First-principles data

Within r²SCAN+U, NdCu3Fe4O12 (Im-3) is found to have a formation energy per atom of -1.62 eV/atom.
hexagonal AlHf<sub>4</sub>N<sub>3</sub> (P6<sub>3</sub>/mmc, no. 194) was studied in revTPSS, where its formation energy per atom equals -1.50 eV/atom.
cubic Ca<sub>48</sub>HfGe<sub>7</sub>O<sub>64</sub> (Fm-3m, no. 225) was studied in r2SCAN meta-GGA, where its formation energy per atom equals -3.00 eV/atom.
Within r2SCAN meta-GGA, orthorhombic Rh<sub>3</sub>Zn<sub>2</sub>Si (Cmmm, no. 65) is found to have a formation energy per atom of -0.69 eV/atom.